[hybrid DFT (HSE06)] Si vacancy near the interface of a HfO2/SiO2 stack on Si(110), 4.4 Å into the Si from interface 4, the lower (110) face of Si against SiO2, at a site bonded to 4 Si (remark: one site in one model; a nearby site is lower; a lower state of another sort isn't counted; a broken-symmetry spin state; this method missed its lab check): effective correlation energy U_eff at charge state +1 = 0.47 eV, effective correlation energy U_eff at charge state 0 = 0.62 eV, effective correlation energy U_eff at charge state -1 = 0.35 eV
[HSE06 (relaxed in HSE06)] H-occupied O vacancy in amorphous In-Si oxide with In:Si = 14:1, averaged over sites (remark: a learned potential made the glass; not checked against measurements; leaves out levels buried in the valence band, so may be too shallow; some of its traps are shallow in r2SCAN, and may ionise in a larger cell): filled Kohn-Sham defect level relative to the conduction band minimum, charge -1 = -0.62 eV